DFT results

| compound | space group | system | method | remark | result | experiment |
|---|---|---|---|---|---|---|
| Zr₂S₅ | P2₁/m, no. 11 | - | r2SCAN+rVV10 | - | theoretical density 3.72 g/cm³; formation energy ΔE_cp relative to the most competing phases 2 meV per atom; atomisation energy per atom 5.50 eV per atom | Zr2S5 (phase not stated): density 4.1 g/cm³ |
| Ta₂Se₅ | P2₁/m, no. 11 | - | r2SCAN+rVV10 | - | net magnetic moment μ 0.0 μB/atom | - |
| In₃SbS₄ | P4/mmm, no. 123 | - | r2SCAN+rVV10 | - | atomic volume 23 A^3/atom | - |
| Ti₇TaC₈ | Fm-3m, no. 225 | - | r²SCAN | - | shear elastic modulus 206 GPa; tensile modulus 494 GPa | - |
| brannerite-type manganese(II) metavanadate | - | - | the RPA on the spins' coupling (on r2SCAN+U's orbitals) | too small to rank the orders | RPA energy gain of ferromagnetic over antiparallel alignment 0.0 meV per magnetic atom | - |
| CoFe₃In₃O₁₀ | R3m, no. 160 | - | r2SCAN+U | - | max. atomic moment 3.84 μ_B; net magnetization 0.00 T; E(lowest non-FM order) − E(FM) -154 meV per magnetic atom | - |
| ScWCu2C | C2/m | - | PET-MAD, harmonic, on a structure that the potential relaxed and DFT didn't | - | maximum phonon frequency at Γ from a machine-learned interatomic potential (no NAC) 711 1/cm; phonon ω_min over cell-doubling q (ML potential, < 0 if imaginary) 6 1/cm; imaginary soft-mode frequency from an ML potential (most negative value, 0 if none) 0 1/cm; phonon ω_max (MLIP) 711 1/cm; first moment of the normalised phonon DOS from a machine-learned potential 255 1/cm; edge ratio ν_high/ν_low of the lowest-lying vibrational band gap predicted by an ML potential (1 for a gapless spectrum) 1.5 | - |
| YCo(BO₃)₂ | P2/c, no. 13 | - | r2SCAN+U | - | atomic volume 10 A^3/atom | - |
| K₄PbO₃(O₂) | P-1, no. 2 | start: HSE06 | GW (G0W0 from HSE06) | - | theoretical E_gap 4.0 eV | - |
| CaMnSiO₅ | C2/c, no. 15 | - | r2SCAN+U | - | shear elastic modulus 71 GPa; tensile modulus 184 GPa | - |
| Ag₂HfGeO₅ | P-1, no. 2 | - | r²SCAN | - | theoretical density 6.23 g/cm³; formation energy ΔE_cp relative to the most competing phases 131 meV per atom; atomisation energy per atom 5.16 eV per atom | - |
| Zn₂Be₃O₃Te₂ | P321, no. 150 | - | r²SCAN | - | theoretical density 3.93 g/cm³; formation energy ΔE_cp relative to the most competing phases 169 meV per atom; atomisation energy per atom 4.59 eV per atom | - |
| CrGe₃ | Cmmm, no. 65 | - | r²SCAN | - | net magnetic moment μ 0.0 μB/atom | - |
| Sc₂Mn₇ | P1, no. 1 | - | r²SCAN | - | E_f -0.1 eV per atom | - |
| YRhZn | Pnma, no. 62 | - | r²SCAN | - | theoretical density 7.62 g/cm³; formation energy ΔE_cp relative to the most competing phases -22 meV per atom; atomisation energy per atom 4.43 eV per atom; DOS(E_F) 0.48 per eV per atom | - |
| Sr₅Nb₅O₁₇ | Pnnm, no. 58 | - | r²SCAN | - | E_f -3.2 eV per atom | - |
| CoScVS₄ | I-42d, no. 122 | - | r2SCAN+rVV10 | - | atomic volume 19 A^3/atom | - |
| Ca₃Hf₂Ge | Pm, no. 6 | - | r²SCAN | the magnetic order is undecided | max. atomic moment 0.41 μ_B; net magnetization 0.02 T; abs((N_↑ − N_↓)/(N_↑ + N_↓)) at E_F 10 % | - |
| ScSbF₆ | Cc, no. 9 | - | r2SCAN+rVV10 | - | theoretical density 3.89 g/cm³; formation energy ΔE_cp relative to the most competing phases 15 meV per atom; atomisation energy per atom 4.92 eV per atom | - |
| MgSn₂₄S₅₃ | Cm, no. 8 | - | r2SCAN+rVV10 | - | atomic volume 24 A^3/atom | - |
| CaAgTe₂ | C2, no. 5 | - | r²SCAN | - | theoretical density 5.44 g/cm³; formation energy ΔE_cp relative to the most competing phases 28 meV per atom; atomisation energy per atom 3.35 eV per atom; DOS(E_F) 0.17 per eV per atom | - |
| WBeC | Pnma, no. 62 | - | r²SCAN | - | atomic volume 9 A^3/atom | - |
| AgNiFe₉F₃₀ | P-1, no. 2 | - | r2SCAN+U | - | net magnetic moment μ 0.1 μB/atom | - |
| SrCa₂LaNiFeNb₂O₁₂ | Cc, no. 9 | - | r²SCAN | - | largest altermagnetic band splitting 0.28 eV; average altermagnetic (AM) splitting of opposite-spin bands 0.044 eV; energy of the lowest non-altermagnetic order relative to the lowest altermagnetic order 9.7 meV per magnetic atom | - |